Calculated properties

crystal; symmetry; case; method; electric field gradient Vzz at the Nb site [10²¹ V/m²]; Nb quadrupolar asymmetry parameter ηQ; quadrupole coupling of ⁹³Nb [MHz]; ν_NQR of the highest-frequency ⁹³Nb line [MHz]
CoNbTe2; Cmce, no. 64; element: Nb; PBE; 9.55; 0.11; 73.86; 12.30